Calculated properties

La2FeZnO6 (R-3), at 20 GPa; hybrid DFT (HSE06); largest atomic spin magnetic moment 1.811 μ_B
rhombohedral Al5N2P2Sb (R3m), uniaxial strain ε = +0.75% along [11-20]; DFT (r2SCAN); strain energy per atom 0.113 meV/atom; stress along the uniaxial loading direction (positive for tension) 0.335 GPa